First-principles data

Compound & Space group & Case & Theory & Remark & Result \\
\hline
w-AlN & - & C atom occupying a N lattice site, charge +1, spin 1, about C1 symmetry, nucleus: Al with 3 N at 1.86 to 1.89 Å and 1 C at 1.97 Å, 1.97 Å from the atom with the most spin & DD-PBE0 on HSE06 geometries & the sign means little, as η is near 1 & ²⁷Al quadrupolar coupling constant -3.19 MHz \\
α-Al2O3 & R-3c, #167 & Mg atom occupying an Al lattice site adjacent to the Al vacancy, charge -1, spin 1/2, about C1 symmetry, nucleus: Al with 6 O at 1.85 to 1.96 Å, 3.98 Å from the atom with the most spin & r2SCAN on HSE06 geometries & the ground state is unsure & ²⁷Al quadrupolar coupling constant 2.56 MHz; spin density integrated over the atom's Voronoi cell 0.006 electrons \\